First-principles data

Compound  Method  Distance to the nearest Te atom (at its lowest site) [Å]  Height above the clean surface's outermost atom (at its lowest site) [Å]  Bader charge (at its lowest site) [e]  Magnitude of its Hirshfeld spin moment (at its lowest site) [μB]
single Y adatom supported on a MoTe2 monolayer sheet  r²SCAN+rVV10  2.96  2.10  1.04  1.35